DFT results

Compound & Symmetry & Case & Functional & Result \\
\hline
tetragonal Mn2FeGe & P4/mmm & - & PBEsol+SOC & D(E) averaged from about 0.2 eV below to about 0.2 eV above EF 0.645 states/eV per atom; largest single-site spin moment (m_max) 2.010 μ_B; maximum absolute site-resolved orbital moment m_orb 0.049 μ_B \\
tetragonal LaRu2Al2 & I4/mmm & at the lattice parameters of LaRu2Ga2 & HSE06 & D(E) averaged from about 0.2 eV below to about 0.2 eV above EF 0.318 states/eV per atom \\
tetragonal CuRh2Pt & I4/mmm & at the lattice parameters of IrRh2Pt & HSE06 & D(E) averaged from about 0.2 eV below to about 0.2 eV above EF 0.758 states/eV per atom; average vF 3.372 10⁵ m/s \\
hexagonal CuScSn & P6_3mc & at the lattice parameters of CuTiSn & r2SCAN & D(E) averaged from about 0.2 eV below to about 0.2 eV above EF 0.428 states/eV per atom \\
SnAgGe & F-43m & - & HSE06 & D(E) averaged from about 0.2 eV below to about 0.2 eV above EF 0.517 states/eV per atom \\
rhombohedral ZrNbC & R3m & - & LDA & D(E) averaged from about 0.2 eV below to about 0.2 eV above EF 0.664 states/eV per atom; average vF 3.833 10⁵ m/s \\
orthorhombic Sr2AgCd & Amm2 & - & MN15-L & D(E) averaged from about 0.2 eV below to about 0.2 eV above EF 0.762 states/eV per atom; average vF 3.947 10⁵ m/s \\
Be5Ti & P6/mmm & on the lattice of Be5Hf & LDA+SOC & D(E) averaged from about 0.2 eV below to about 0.2 eV above EF 0.348 states/eV per atom \\
rock-salt tantalum monocarbide & - & - & optB88-vdW & D(E) averaged from about 0.2 eV below to about 0.2 eV above EF 0.316 states/eV per atom; average vF 9.479 10⁵ m/s \\
rhombohedral In5NAs3Sb & R3m & P = 2 GPa & r2SCAN & D(E) averaged from about 0.2 eV below to about 0.2 eV above EF 0.082 states/eV per atom \\
cubic MgCu4Sn & F-43m & - & HISS+SOC & D(E) averaged from about 0.2 eV below to about 0.2 eV above EF 0.115 states/eV per atom \\
tetragonal Mg2ScSn & P4/mmm & +2.4% (001) biaxial strain & WC & D(E) averaged from about 0.2 eV below to about 0.2 eV above EF 0.399 states/eV per atom; average vF 6.138 10⁵ m/s; elastic strain energy 10.51 meV per atom; average of the two in-plane principal stresses (tension taken as positive) 3.103 GPa \\